{"compound": "dried amorphous SiO2, with strained, exposed Si and 1.4 free OH per nm²", "system": "reaction O-H* + Ru(tmm)(CO)3 → O-Ru(CO)3(tmm·H)* (Ru(tmm)(CO)3 = tricarbonyl(trimethylenemethane)ruthenium) at a full inhibitor layer of aniline (bound by aniline → C6H6N* + H*; 1.4 per nm²), 1.45 nm² cell, gas at 10 Pa", "method": "transition-state theory on optB88-vdW//r2SCAN+rVV10", "remark": "not checked against measurements; a higher saddle may lie on the way; an unconfirmed saddle; one patch of a glass that a learned potential made; the slab has a lower form; with estimated vibrations", "activation energy of the reaction from the adsorbed state, from the local Arrhenius slope at 250 °C [eV]": 1.12, "decadic logarithm of the rate coefficient in s⁻¹ for reaction out of the adsorbed state at 250 °C": 1.7, "log10 of the rate constant of the reverse reaction in s⁻¹ at 250 °C": 2.7, "base-10 logarithm of the per-site forward rate in s⁻¹ at 250 °C, assuming no reverse reaction": -4.5}
{"compound": "amorphous InGaZnO4 quenched at 3 K/ps", "system": "O atom (bonded to 1 Ga and 3 Zn; 3.16 Å from the defect) at an O vacancy holding one H (charge +1; as H on metal; the missing O was bonded to 2 Ga and 1 Zn; nearest metals Ga at 1.7 Å, Zn at 1.8 Å, Ga at 2.1 Å, Zn at 3.6 Å and In at 3.6 Å)", "method": "r2SCAN", "remark": "such values missed their lab check; a learned potential made the glass; includes a lasting rearrangement of the glass", "¹⁷O quadrupole coupling C_Q (eQV_zz/h) [MHz]": -2.30, "EFG asymmetry parameter η": 0.60}